DFT results

Compound  Space group  System  Theory  Result
GeAs2Te4  R-3m, rhombohedral  -  DFT (LDA)  lowest zone-centre optic mode frequency (negative when imaginary) -32.12 cm-1
ScLaInSn  F-43m, cubic  -  BEEF-vdW  lowest zone-centre optic mode frequency (negative when imaginary) 107.4 cm-1
Cs4TlCl5  I4, tetragonal  [100] axis strained by +2.4%, remaining dimensions unchanged  DFT-r2SCAN  lowest zone-centre optic mode frequency (negative when imaginary) 29.52 cm-1; ⟨ε∞⟩ 2.521; direction-averaged n(0) 1.588
HfZrPt2Ga4  Amm2  at 4 GPa  DFT-PBEsol  lowest zone-centre optic mode frequency (negative when imaginary) 80.52 cm-1
hafnium diselenide  Pbca, orthorhombic  -  DFT-PBEsol  lowest zone-centre optic mode frequency (negative when imaginary) 44.94 cm-1
Rb2GaScO4  P2/m, monoclinic  -  DFT-r2SCAN  lowest zone-centre optic mode frequency (negative when imaginary) 79.51 cm-1; ⟨ε∞⟩ 3.776; direction-averaged n(0) 1.943
SrO2  Cmcm  -1% biaxial strain in the (001) plane  r2SCAN+D3(BJ)  lowest zone-centre optic mode frequency (negative when imaginary) 80.91 cm-1; ⟨ε∞⟩ 2.704; direction-averaged n(0) 1.644
lead metaniobate  C2/m, monoclinic  -  SOGGA  lowest zone-centre optic mode frequency (negative when imaginary) 55.97 cm-1